Computed values

Zr5Pb3Sn (space group P63/mcm) by DFT (r2SCAN) -> a 8.928 angstrom, cell length c 6.015 angstrom
ZrO2:Mg (Pca2₁, 9.38% cation-site substitution, 4.69% of O sites vacant for charge balance), zero stress, one Zr29Mg3O61 special quasirandom structure (SQS) by r2SCAN+rVV10 (remark: not checked against measurements; a more distorted form of the stress-free polar phase is lower) -> lattice constant a 5.209 angstrom, b-axis length 5.080 angstrom, cell length c 5.084 angstrom
polar orthorhombic (Pca21) Hf0.5Zr0.5O2 with Al on 12.5% of the cation sites and compensating vacancies on 3.12% of the O sites, (001) film at 0% biaxial strain, one quasi-random Hf14Zr14Al4O62 cell by r2SCAN+rVV10 (remark: not checked against measurements; a more distorted form of the stress-free polar phase is lower) -> lattice constant a 5.228 angstrom, b-axis length 4.997 angstrom, cell length c 5.031 angstrom
ferroelectric Pca21-phase HfO2 with uncompensated V_O (3.12% of O sites), Hf32O62 cell, film with (111) orientation at 0% equibiaxial strain by r2SCAN+rVV10 (remark: not checked against measurements) -> lattice constant a 5.229 angstrom, b-axis length 5.015 angstrom, cell length c 5.024 angstrom